{"compound": "Br₄GaIn₃", "space_group": "Pmm2, no. 25", "method": "DD-r²SCANH with spin-orbit coupling", "theoretical Eg [eV]": 1.38}
{"compound": "inverse spinel Mg₂O₄Ti", "space_group": "Imma, no. 74", "method": "DD-r²SCANH", "theoretical Eg [eV]": 5.50}
{"compound": "Bi₂PbSe₄", "space_group": "R3̄m, no. 166", "method": "HSE06 hybrid DFT", "theoretical Eg [eV]": 0.90, "experiment": "band gap 0.32 eV"}
{"compound": "NdPdSb₂", "space_group": "P4/nmm, no. 129", "method": "r²SCAN+rVV10", "remark": "4f levels left out", "theoretical Eg [eV]": 0.00}